First-principles data

PBE gives a (100) slab of ordered GaAs₀.₂Sb₀.₈ (space group Imm2, #44) (8.7 Å thick) a γ_surf of 0.45 J m-2.
PBE predicts that a (11-20) slab of Be₃HgS₂Se₂ (space group R3m, #160) (7.3 Å thick) (remark: doubtful: it includes the strain energy of another functional's geometry) has a γ_surf of 0.15 J m-2.
r2SCAN gives a (110) slab of ordered Mg₀.₂Zn₀.₈O (space group I4/mmm, #139) (8.5 Å thick) a γ_surf of 0.89 J m-2.
vdW-DF-C09 gives a (11-20) slab of WAlN₂ (space group P3m1, #156) (6.0 Å thick) (remark: doubtful: it includes the strain energy of another functional's geometry) a γ_surf of 1.80 J m-2.